Calculated properties

InGaZnO₄ in the R3m structure with 11.1% As occupancy of the Zn positions (dopant density 1.4×10²¹ cm⁻³), crystal with Ga and Zn in different layers, neutral dopants repeated periodically, lattice constants of the undoped crystal (r2SCAN), site symmetry 1, SOC excluded by HSE06 on r2SCAN geometries (remark: not checked against measurements) → theoretical undoped host band gap 2.995 eV
HfS2 (P-3m1) with Re on 11.1% of the Hf sites (1.7×10²¹ cm⁻³), bulk layered crystal, periodic array of neutral dopants, at the undoped r2SCAN+rVV10 lattice, no spin-orbit coupling by HSE06 on r2SCAN+rVV10 geometries (remark: not checked against measurements) → theoretical undoped host band gap 1.851 eV